DFT results

| Crystal | System | Method | Remark | Axial ⁹¹Zr hyperfine coupling b (A∥ = a + 2b) [MHz] |
|---|---|---|---|---|
| baddeleyite (zirconium oxide) | substitutional nitrogen on the oxygen site complexed with substitutional calcium on the zirconium site (NO–CaZr), charge +2, spin 1/2, on the O site with 3 Zr at a mean 2.09 Å, about C1 symmetry, nucleus: Zr with 7 O at 2.04 to 2.32 Å, 3.12 Å from the atom with the most spin | r2SCAN on HSE06 geometries | the isotropic part lacks core polarization; in a test radical the isotropic part was over 25% off the all-electron value | -2.28 |